HgGa4Sb4Te [R3m, no. 160] by r2SCAN → magnetic moment per atom 0.0 μB per atom
foordite (tin niobate) by HSE06 → magnetic moment per atom 0.0 μB per atom
ZrTi5N2 [P3m1, no. 156] by r2SCAN → magnetic moment per atom 0.0 μB per atom
K2CaPbO4 [P2/m, no. 10] by r2SCAN+rVV10 → magnetic moment per atom 0.0 μB per atom